DFT results

FeCo4Sn5 [P4/mmm] by GGA-PBEsol -> formation energy from the elements 0.1 eV per atom
Ga₂ZnS₄ [Fd-3m] by evGW0@r2SCAN -> calculated energy band gap 2.6 eV
SnPb₇Se₈ [Fm-3m], +1% (001) biaxial strain by r²SCAN -> mean atomic volume 30 Å^3/atom
CH₃Cl [P2₁/c], external pressure of 4 GPa by rev-vdW-DF2 -> electron band mass 1.21 mₑ
Sn₃NbS₂Se₆ [P2/m], -1.5% uniaxial deformation along [001] by vdW-DF2 -> DOS near EF (about ±0.4 eV) 0.277 states/eV per atom
CuBaO₆I [P-31m] by SevenNet-l3i5 (machine-learned potential) -> K0 61 GPa
ordered Mg₀.₂₅Cd₀.₂₅Zn₀.₅O [R3m], +2% uniaxial deformation along [0001] by MACE-MPA-0 (machine-learned potential) -> mean atomic volume 14 Å^3/atom
CdHg3Se2Te2 [Cmm2] by PET-MAD-S 1.6+D3(BJ) (machine-learned potential) -> arithmetic mean of the Voigt and Reuss shear moduli 11.92 GPa, isotropic Young's modulus in the Voigt–Reuss–Hill (VRH) scheme 32.79 GPa, isotropic Poisson ratio (VRH) 0.376, longitudinal acoustic velocity (polycrystalline average) 2.855 km s⁻¹, aggregate shear-wave velocity VS 1.273 km s⁻¹, θD^el 134.9 K
CdRhIrTi [F-43m] by GGA-PBEsol -> formation energy from the elements -0.5 eV per atom
CoHf₂ [I4/mcm], fixed Ta₂Co cell by HSE12+SOC -> calculated energy band gap 0.0 eV; vs expt.: unstrained CoHf2 (E9_3, Fd-3m): band gap = 0 eV (a metal, no gap)
Ge2H2Cl4 [P21/c], on the lattice of Si2H2Cl4 by HISS+SOC -> calculated energy band gap 6.0 eV
Al₄AgCoRu₃ [Fmm2], +1.2% (001) biaxial strain by r²SCAN -> total magnetic moment per atom 0.3 μ_B/atom
MgHg4S2Se3 [R3m] by BEEF-vdW -> formation energy from the elements -0.3 eV per atom
GaTa₈P₃ [P422] by GGA-PBEsol -> mean atomic volume 16 Å^3/atom
C₃Se₂ [Cmce] by HSE06+D3(BJ) -> calculated smallest valence-to-conduction band gap at the same k-point 2.047 eV, directional harmonic mean hole mass ⟨1/mh*⟩⁻¹ 0.602 mₑ
MoW₂ [Cmcm], +0.8% (001) biaxial strain by GGA-PBEsol -> mean atomic volume 16 Å^3/atom
Mg₇S₃Te₄ [R3m] by GGA-PBEsol -> electron band mass 0.23 mₑ
B6P3AsSb2 [P3m1] by PET-MAD-S 1.6 (machine-learned potential) -> arithmetic mean of the Voigt and Reuss shear moduli 116.0 GPa, isotropic Young's modulus in the Voigt–Reuss–Hill (VRH) scheme 272.8 GPa, stiffness matrix element C11 305.2 GPa, stiffness matrix element C12 66.97 GPa, stiffness matrix element C13 42.01 GPa, stiffness matrix element C33 350.6 GPa
RuCaAs [P4/nmm] by HSE06+D3(BJ) -> mean atomic volume 19 Å^3/atom
CoW₄Nb₅ [P4/mmm], +3% biaxial (100) strain at constant perpendicular cell length by HSE (remark: not the ground state; doubtful) -> DOS near EF (about ±0.2 eV) 0.530 states/eV per atom, E(ε) − E(0) 47.08 meV atom⁻¹, average in-plane stress (σxx + σyy)/2 (tensile > 0) 14.20 GPa
Al₃Au₈Mg₄Si [Pm-3m] by DFT-LDA -> DOS near EF (about ±0.4 eV) 0.304 states/eV per atom
BaCaFeN2 [C2/m] by PET-OMat-S (machine-learned potential) -> arithmetic mean of the Voigt and Reuss shear moduli 24.64 GPa, isotropic Young's modulus in the Voigt–Reuss–Hill (VRH) scheme 63.57 GPa, isotropic Poisson ratio (VRH) 0.290, longitudinal acoustic velocity (polycrystalline average) 4.354 km s⁻¹, aggregate shear-wave velocity VS 2.368 km s⁻¹, θD^el 291.0 K
LaIrCoO6 [P312], at 2 GPa by HSE (remark: doubtful) -> calculated energy band gap 1.0 eV
C24H15F6O8SbS8 [P-1] by optB86b-vdW -> calculated energy band gap 0.2 eV